Crystal, Case, Functional, Remark, Electrostatic potential step (vacuum above minus below) [mV], Interlayer shear mode of rigid layers [cm-1], Interlayer breathing mode of rigid layers [cm-1]
an antiparallel bilayer of GaSe-type InS on ZrSe2 in AbC AccA stacking, "sites lettered from the bottom, anions in capitals, strained to a common lattice", optB86b-vdW, not checked against measurements, -24.5, 15.0, 30.1